compound & system & method & remark & pair potential V(r) at r = 1 Å [eV] & pair potential V(r) at r = 1.1 Å [eV] & pair potential V(r) at r = 1.2 Å [eV] & pair potential V(r) at r = 1.3 Å [eV] & pair potential V(r) at r = 1.4 Å [eV] & pair potential V(r) at r = 1.5 Å [eV] \\
\hline
isolated neutral As–Ir atom pair & lowest state found, E(AB) − E(A) − E(B) & scalar-relativistic MP2 & not checked against measurements; lacks spin-orbit coupling, which matters here & 198.6 & 123.6 & 75.41 & 44.82 & 25.44 & 13.13 \\